DFT results

ZnHgSnGeP4 in I-4 by SCAN -> hole mass (harmonic mean over directions) 0.140 m_e
MgCdSnS3 in P3m1, no. 156 by LDA+SOC -> hole mass (harmonic mean over directions) 0.525 m_e
In4BrCl3 in Cm by DFT (PBEsol) -> hole mass (harmonic mean over directions) 0.277 m_e, shear modulus (Hill average) 8.30 GPa, Young's modulus (Hill average) 22.08 GPa, highest zone-centre vibration of the computed cell 133.3 cm⁻¹, energy of mixing from InCl and InBr in the Cmcm structure 4.611 meV/atom, Poisson's ratio (Hill average) 0.330
AgSnP in R3m, no. 160 by DFT (r2SCAN) (remark: doubtful) -> hole mass (harmonic mean over directions) 0.309 m_e